Calculated properties

Task: estimate the PBEsol on r2SCAN+rVV10 geometries result for an unsupported orthorhombic GeO2(110) film (α-PbO2 type, Pbcn, 4 cation layers) (Miller indices referred to a 4.3 × 5.3 × 4.8 Å cell, 3 H2O adsorbed per 33 Å² surface cell on each side) (remark: not checked against measurements).
Answer: relative energy (bulk P42/mnm rutile plus free H2O at 0 K taken as zero) -102.2 meV per cation and total energy of the uncleaved crystal relative to that of bulk rutile (space group P42/mnm) 98.0 meV per cation

Task: estimate the RPBE on rescaled rev-vdW-DF2 geometries result for Si-terminated hexagonal MoSi2(10-11) with Mg in place of one Si atom 4.5 Å below the surface (remark: the same calculation in rev-vdW-DF2 missed its lab check on pure metals).
Answer: ΔE_sub (Mg from Mg(s), Si to Si(s)) 1.37 eV

Q: What does r2SCAN on r2SCAN+rVV10 geometries give for an F atom (bonded to Ta; accepting an H bond from O; one of 3 alike) of intact adsorbed TaF5 on hydroxylated m-HfO2(-111) with terminal and bridging OH coverages of 2.3 and 2.3 nm⁻² (coverage = 0.76/nm2) (remark: partly dissociated, with a bond stretched by over 18%; a bond of the surface opens)?
A: The Bader atomic charge q(F) in the electronic ground state is -0.67 e, the Bader charge on core-ionised F, counting the hole's positive charge is 0.04 e, the extra electrons in the adsorbate's Bader volumes with the core hole relative to the ground state (overestimate of charge transfer) is 0.24 and the CLS_max − CLS_min for F 1s over like atoms (initial state) is 0.06 eV.

Task: estimate the HSE06 on r2SCAN geometries result for an O atom (bonded to 2 Ga and 2 Zn; 3.74 Å from the defect) at interstitial H (charge -1; as a hydroxyl; nearest metals Ga at 2.5 Å, Zn at 2.6 Å, Zn at 2.8 Å, Zn at 2.8 Å and Ga at 3.1 Å) in amorphous Ga-Zn oxide (Ga:Zn = 1:1) (remark: such values missed their lab check; a learned potential made the glass; metals trap two of the electrons; includes a lasting rearrangement of the glass; the sign means little, as η is near 1).
Answer: oxygen-17 quadrupolar coupling C_Q 1.89 MHz